Task: estimate the rev-vdW-DF2 result for AlCl3/Al-terminated Al3Ta(110) with an I precoverage of 5.7 nm⁻² (slab area 1.4 × 10⁻¹⁴ cm² per cell) (remark: this method missed its lab check on clean surfaces).
Answer: energy of adsorption (negative = exothermic) -1.11 eV

Q: What does PBEsol on r²SCAN+rVV10 geometries give for a free-standing θ-Al2O3(001) slab (C2/m) with 6 cation layers (Miller indices referred to a 11.8 × 2.9 × 5.6 Å cell, 2×1 surface cell, 2 NH3 adsorbed per 34 Å² cell on each surface) (remark: not checked against measurements)?
A: The energy of adsorption on the initially bare film, per NH3 (negative when energetically favoured) is -1.646 eV.